DFT results

Formula  Space group  System  Method  Result
CaAl2Si2  P6_3/mmc  substitutional Pb impurity at the Si site, site fraction 1/12  LDA  near-Fermi-level density of states (DOS, window half-width ≈ 0.4 eV) 0.208 states/eV per atom
Ti5Tl3  Cmmm  -  optB88-vdW  near-Fermi-level density of states (DOS, window half-width ≈ 0.4 eV) 1.245 states/eV per atom; degree of spin polarisation around EF -0.99 %; maximum atom-resolved spin moment 0.443 Bohr magnetons
Ti3MoCo2  Cmmm  -  optPBE-vdW  near-Fermi-level density of states (DOS, window half-width ≈ 0.4 eV) 0.830 states/eV per atom; degree of spin polarisation around EF 2.26 %; maximum atom-resolved spin moment 0.517 Bohr magnetons
Sc3SiC  Pm-3m  substitutional Pb impurity at the Si site, site fraction 1/8  PBEsol  near-Fermi-level density of states (DOS, window half-width ≈ 0.4 eV) 0.420 states/eV per atom
Sr2ScPd7P3  I-4m2  neutral P vacancy (5-fold site), 26-atom cell  vdW-DF3-opt2  near-Fermi-level density of states (DOS, window half-width ≈ 0.4 eV) 0.428 states/eV per atom
NbWMn4  F-43m  -  PBEsol  near-Fermi-level density of states (DOS, window half-width ≈ 0.4 eV) 1.399 states/eV per atom; degree of spin polarisation around EF 0.15 %; maximum atom-resolved spin moment 0.090 Bohr magnetons
rock-salt scandium monoselenide  -  substitutional Cl impurity at the Se site, site fraction 1/16  PBEsol  near-Fermi-level density of states (DOS, window half-width ≈ 0.4 eV) 0.631 states/eV per atom
KTlAu2Te2  P-3m1  neutral missing Au atom, calculated in a cell of 24 atoms  mBEEF  near-Fermi-level density of states (DOS, window half-width ≈ 0.4 eV) 0.164 states/eV per atom